First-principles data

Within DFT-PBEsol, K4NiO4 (C2/m) (spins alternating (010) planes) is found to have a total magnetic moment per atom of 0.00 μ_B/atom.
CoNiCuAl (No. 99) (fixed RuNiCuAl cell) was studied in r2SCAN+rVV10, where its total magnetic moment per atom equals 0.53 μ_B/atom.
Within CAM-B3LYP, K2NaUCl6 (No. 225) is found to have a total magnetic moment per atom of 0.30 μ_B/atom.
CrNbCN (P4/mmm) (+2.4% biaxial strain in the (001) plane) was studied in DFT-PBEsol, where its total magnetic moment per atom equals 0.00 μ_B/atom.
NiCo6Ge (P-6m2) was studied in DFT-PBEsol, where its total magnetic moment per atom equals 1.16 μ_B/atom.
Within DFT-HSE06, AgMnTe2 (Cm) is found to have a total magnetic moment per atom of 0.00 μ_B/atom.
Within DFT (LDA), VPt2Se3Te3 (No. 157) is found to have a total magnetic moment per atom of 0.14 μ_B/atom.
Within PBEsol+SOC, NpCuPO (No. 129) (+0.8% strain applied along the [001] axis) is found to have a total magnetic moment per atom of 0.67 μ_B/atom.
Within DFT-PBEsol, Na2LiFeH6 (Fm-3m) is found to have a total magnetic moment per atom of 0.10 μ_B/atom.
V3SnO8 (No. 3) (ε_biax = +0.75% in the (100) plane) was studied in MGGAC, where its total magnetic moment per atom equals 0.25 μ_B/atom.
Fe6Mn5Ni (No. 71) was studied in DFT-PBEsol (remark: doubtful), where its total magnetic moment per atom equals 0.15 μ_B/atom.
MgCrF5 (No. 15) (fixed MnCrF5 cell) was studied in DFT-PBEsol, where its total magnetic moment per atom equals 0.43 μ_B/atom.
Within DFT-PBEsol, Co3Ni4 (No. 139) (+0.8% strain applied along the [001] axis) is found to have a total magnetic moment per atom of 1.03 μ_B/atom.
Within DFT-PBEsol, Hf2MnOs3 (No. 166) is found to have a total magnetic moment per atom of 0.33 μ_B/atom.
CrFe2Ru (No. 119) was studied in DFT-PBEsol (remark: doubtful), where its total magnetic moment per atom equals 0.06 μ_B/atom.
Ag4Fe2Sn2Se7S (No. 6) (at p = 2 GPa) was studied in DFT-PBEsol, where its total magnetic moment per atom equals 0.00 μ_B/atom.
Within DFT-HSE06, PuAl3 (No. 166) (+3.6% strain applied along the [11-20] axis) (remark: not the ground state) is found to have a total magnetic moment per atom of 1.28 μ_B/atom.
ZrMnGe (No. 189) (fixed TaMnGe cell) was studied in DFT-PBEsol, where its total magnetic moment per atom equals 0.29 μ_B/atom.
Zr4VC4 (I4/m) was studied in DFT-r2SCAN, where its total magnetic moment per atom equals 0.12 μ_B/atom.
Y6FeBi2 (No. 189) (fixed Y6FeSb2 cell) was studied in DFT-r2SCAN, where its total magnetic moment per atom equals 0.05 μ_B/atom.
Cs4CrSnBr12 (No. 166) was studied in TM, where its total magnetic moment per atom equals 0.13 μ_B/atom.
Within DFT-HSE06, Co4PdFe (No. 8) is found to have a total magnetic moment per atom of 1.87 μ_B/atom.
Within DFT-HSE06, MnNi2In3 (No. 123) is found to have a total magnetic moment per atom of 0.00 μ_B/atom.
Within DFT-PBEsol, MoPF6 (No. 148) is found to have a total magnetic moment per atom of 0.38 μ_B/atom.